Calculations on Ba2SrInN (P4/mmm) with GGA-PBEsol yield an elastic constant C33 of 68.76 GPa, an elastic constant C44 of 23.49 GPa, a Drude plasma energy (mean over directions) of 3.231 eV, a Drude plasma energy (in the basal plane) of 3.080 eV, a Drude plasma energy (along c) of 3.512 eV and a resistivity times mean free path, ρλ (mean over directions) of 16.43 10⁻¹⁶ Ω m².